Simulation summary

formula, system, method, remark, a_iso(⁸⁷Sr) [MHz], axial hyperfine constant b(⁸⁷Sr) (with A∥ = a + 2b) [MHz]
baddeleyite-type HfO2, "nearest-neighbor Sr(Hf)–Ta(Hf) pair, charge -2, spin 1/2, about C1 symmetry, nucleus: Sr with 7 O at 2.28 to 2.47 Å, part of the defect, 3.32 Å from the atom with the most spin", PBEsol on HSE06 geometries, the isotropic part lacks core polarization, 0.22, -0.11